Simulation summary

Task: estimate the PBEsol on HSE06 geometries result for a Mn–vacancy defect pair (Mn_Ga–V_N) in gallium nitride GaN (charge +1, spin 2, about Cs symmetry, nucleus: Ga with 3 N at 1.93 to 1.95 Å, 3.26 Å from the atom with the most spin, mean of 2 alike) (remark: the isotropic part lacks core polarization).
Answer: isotropic ⁶⁹Ga hyperfine coupling a 22.2 MHz and axial ⁶⁹Ga hyperfine coupling b (A∥ = a + 2b) 1.85 MHz

Q: What does DD-PBE0 on HSE06 geometries give for a Si–vacancy defect pair (Si_Ga–V_Ga) in gallium arsenide GaAs (charge 0, spin 1, about C1 symmetry, nucleus: Ga with 4 As at 2.45 to 2.52 Å, 5.95 Å from the atom with the most spin) (remark: the ground state is unsure; the isotropic part lacks core polarization)?
A: The isotropic ⁶⁹Ga hyperfine coupling a is 30.6 MHz and the axial ⁶⁹Ga hyperfine coupling b (A∥ = a + 2b) is 3.32 MHz.

Task: estimate the DD-PBE0 on HSE06 geometries result for Ga-site W in gallium phosphide GaP (charge +1, spin 1, about Td symmetry, nucleus: Ga with 4 P at 2.36 to 2.37 Å, 7.71 Å from the atom with the most spin, mean of 12 alike) (remark: the isotropic part lacks core polarization).
Answer: isotropic ⁶⁹Ga hyperfine coupling a 2.50 MHz and axial ⁶⁹Ga hyperfine coupling b (A∥ = a + 2b) 0.23 MHz

Task: estimate the PBEsol on HSE06 geometries result for In on Ga's site next to Li on Ga's site in β-Ga2O3 (C2/m) (charge -1, spin 1/2, on the Ga site with 4 O at a mean 1.84 Å and the Ga site with 6 O at a mean 2.00 Å, about C1 symmetry, nucleus: Ga with 6 O at 1.84 to 2.12 Å, 4.21 Å from the atom with the most spin) (remark: the isotropic part lacks core polarization).
Answer: isotropic ⁶⁹Ga hyperfine coupling a -19.6 MHz and axial ⁶⁹Ga hyperfine coupling b (A∥ = a + 2b) 0.77 MHz

Q: What does r²SCAN on HSE06 geometries give for a C–Ga defect pair (C_O–Ga_Al) in alpha-Al2O3 (R-3c, No. 167) (charge 0, spin 1, about C1 symmetry, nucleus: Ga with 1 C at 1.90 Å and 5 O at 1.90 to 2.11 Å, part of the defect, 1.9 Å from the atom with the most spin) (remark: the isotropic part lacks core polarization; in a test radical the isotropic part was over 25% off the all-electron value)?
A: The isotropic ⁶⁹Ga hyperfine coupling a is -59.8 MHz and the axial ⁶⁹Ga hyperfine coupling b (A∥ = a + 2b) is 6.01 MHz.